First-principles data

[r²SCAN on HSE06 geometries] α-quartz SiO2 in P3221, Te on O's site, charge +1, spin 1/2, about C1 symmetry, nucleus: O with 2 Si at 1.62 to 1.63 Å, 3.12 Å from the atom with the most spin (remark: in a test radical the isotropic part was over 25% off the all-electron value): isotropic ¹⁷O hyperfine constant A_iso = -26.1 MHz, ¹⁷O anisotropic HFCC A_aniso (A∥ = A_iso + 2A_aniso) = -5.91 MHz
[HSE] hexagonal La2O3 in P-3m1, trigonal, Cu_{La}, charge +2, spin 1, about C1 symmetry, nucleus: O with 5 La at 2.67 to 2.78 Å and 2 O at 2.95 to 2.98 Å, with the most spin, mean of 2 alike (remark: a lower, rearranged state exists): isotropic ¹⁷O hyperfine constant A_iso = -19.9 MHz, ¹⁷O anisotropic HFCC A_aniso (A∥ = A_iso + 2A_aniso) = -63.7 MHz, ¹⁷O C_Q = -16.1 MHz, asymmetry parameter of the electric-field-gradient (EFG) tensor = 0.02, local spin population from Voronoi analysis = 0.897 electrons, net s-electron spin within the atom's projector augmented-wave sphere = 0.012 electrons
[PBEsol on HSE06 geometries] rocksalt MgO, Na_{Mg}-Li_{Mg} associate, charge -1, spin 1/2, about Cs symmetry, nucleus: O with 4 Mg at 2.00 to 2.05 Å, 1 Li at 2.11 Å and 1 Na at 2.20 Å, 3.27 Å from the atom with the most spin (remark: HSE06, which gave the structure, may spread the hole too far): isotropic ¹⁷O hyperfine constant A_iso = -2.82 MHz, ¹⁷O anisotropic HFCC A_aniso (A∥ = A_iso + 2A_aniso) = -11.5 MHz, ¹⁷O C_Q = 0.97 MHz, local spin population from Voronoi analysis = 0.076 electrons
[PBEsol on HSE06 geometries] α-Al2O3 in R-3c, Y on Al's site next to interstitial H, charge 0, spin 1/2, about C1 symmetry, nucleus: O with 4 Al at 1.85 to 1.98 Å and 1 H at 2.06 Å, 2.06 Å from the atom with the most spin (remark: this charge is never the stable one): isotropic ¹⁷O hyperfine constant A_iso = -36.2 MHz, ¹⁷O anisotropic HFCC A_aniso (A∥ = A_iso + 2A_aniso) = -9.08 MHz, ¹⁷O C_Q = 2.06 MHz, local spin population from Voronoi analysis = 0.053 electrons
[r²SCAN on HSE06 geometries] m-HfO2, La_{Hf}-La_{Hf} associate, charge -1, spin 1/2, about C1 symmetry, nucleus: O with 3 Hf at 2.06 to 2.13 Å, 2.51 Å from the atom with the most spin (remark: this charge is never the stable one; in a test radical the isotropic part was over 25% off the all-electron value): isotropic ¹⁷O hyperfine constant A_iso = -21.4 MHz, ¹⁷O anisotropic HFCC A_aniso (A∥ = A_iso + 2A_aniso) = -15.9 MHz
[PBEsol on HSE06 geometries] cubic Y2O3 in Ia-3, cubic, Hf_{Y}-Ca_{Y} associate, charge +1, spin 1/2, on the Y site with 6 O at a mean 2.28 Å and the Y site with 6 O at a mean 2.28 Å, about C1 symmetry, nucleus: O with 3 Y at 2.30 to 2.53 Å and 1 Ca at 2.51 Å, with the most spin: isotropic ¹⁷O hyperfine constant A_iso = -15.8 MHz, ¹⁷O anisotropic HFCC A_aniso (A∥ = A_iso + 2A_aniso) = -68.8 MHz, ¹⁷O C_Q = -8.37 MHz, local spin population from Voronoi analysis = 0.481 electrons
[r²SCAN on HSE06 geometries] β-Ga2O3 in C2/m, Mg on Ga's site next to Mg on Ga's site, charge +1, spin 3/2, on the Ga site with 6 O at a mean 2.00 Å and the Ga site with 6 O at a mean 2.00 Å, about C1 symmetry, nucleus: O with 2 Ga at 1.91 to 2.12 Å and 1 Mg at 2.15 Å, with the most spin (remark: in a test radical the isotropic part was over 25% off the all-electron value): isotropic ¹⁷O hyperfine constant A_iso = -31.5 MHz, ¹⁷O anisotropic HFCC A_aniso (A∥ = A_iso + 2A_aniso) = -38.3 MHz
[HSE] rutile TiO2 in P42/mnm, Ni on Ti's site, charge -1, spin 1/2, about C2h symmetry, nucleus: O with 2 Ti at 1.87 Å and 1 Ni at 2.05 Å, 2.05 Å from the atom with the most spin, mean of 2 alike: isotropic ¹⁷O hyperfine constant A_iso = -60.8 MHz, ¹⁷O anisotropic HFCC A_aniso (A∥ = A_iso + 2A_aniso) = -7.55 MHz, ¹⁷O C_Q = -2.25 MHz, asymmetry parameter of the electric-field-gradient (EFG) tensor = 0.50, local spin population from Voronoi analysis = 0.047 electrons, net s-electron spin within the atom's projector augmented-wave sphere = 0.007 electrons